crystal  symmetry  case  functional  result  expt.
MnIrCoNi5  Pmmm  -  SevenNet-0 (machine-learned potential)  lowest optical phonon at the zone centre (negative if imaginary) 87.67 cm⁻¹  -
Cd2OS  P3m1  biaxial ε∥ = +2.4%, (0001) plane  optB86b-vdW  volume 21 Å³ per atom  -
Ga  Cmce  +1.2% biaxial strain in the (100) plane  GGA-PBEsol  lowest optical phonon at the zone centre (negative if imaginary) 63.21 cm⁻¹  -
B3AlN2As2  P3m1  -  LDA  volume 11 Å³ per atom  -
cubic HfO2  Fm-3m  -  GW (G₀W₀@PBE)  calculated band gap 5.1 eV  HfO2 (monoclinic, P21/c): band gap 5.7 eV
RuCo3  R-3m  -  SevenNet-l3i5 (machine-learned potential)  volume 12 Å³ per atom  -
wurtzite gallium(III) nitride  -  at the lattice parameters of AlN  GGA-PBE  calculated smallest direct gap 2.400 eV  unstrained GaN (P63mc): band gap 3.4 eV (bulk)
W4Mo3N7  P-6m2  biaxial ε∥ = -2.4%, (11-20) plane  r²SCAN  strain normal to the (11-20) plane 1.777 %  -